DFT results

ThOsPO (P4/nmm) / r2SCAN / cell volume per atom: 16.3 Å^3/atom
U₃TmTl₃O₁₂ (R-3m, no. 166) / r2SCAN (remark: 4f levels left out) / computed minimum direct band gap: 1.66 eV
TlK₂AsS₃ (P2₁3, no. 198) / r²SCAN+rVV10 / bulk modulus K: 18 GPa
Co₃YGe₂ (P6/mmm, no. 191) / PBE / net spin moment: 0.00 μB/atom
BiB₃O₆ (C2, no. 5) / r²SCAN+rVV10 / εs: 34.1; vs measured: static permittivity 13.8 (α, single crystal, 298 K, eps33 component, constant stress, impedance method)
HfLiRbSe₃ (Cmcm, no. 63) / r2SCAN / formation energy from the elements: -1.56 eV/atom
HgICl (Pmm2) / r²SCAN+D4 / cell volume per atom: 34.8 Å^3/atom
LiMo2Al5 (P4/mmm) / r2SCAN / net spin moment: 0.00 μB/atom
Lu₂LiS₃ (Immm, no. 71) / r2SCAN / formation energy from the elements: -2.10 eV/atom
Zn₂SrAs₂ (P-3m1, no. 164) / r2SCAN / cell volume per atom: 22.4 Å^3/atom
SnPdNb (F-43m, no. 216) / PBEsol / cell volume per atom: 19.8 Å^3/atom
SnGd₂S₂I₄ (C2/m, no. 12) / r²SCAN+rVV10 / net spin moment: 0.00 μB/atom